Calculated properties

We ran HSE06 on r²SCAN geometries on an O atom (bonded to 1 In, 1 Ga and 2 Zn; 3.96 Å from the defect) at an O vacancy holding one H (charge +1; as H on metal; the missing O was bonded to 2 In, 1 Ga and 1 Zn; nearest metals Ga at 1.8 Å, In at 2.2 Å, In at 2.6 Å, Zn at 3.6 Å and Zn at 3.7 Å) in low-density amorphous InGaZnO4 (5.53 g/cm³) (remark: such values missed their lab check; a learned potential made the glass; includes a lasting rearrangement of the glass) and found that its NQCC C_Q for ¹⁷O is 3.78 MHz.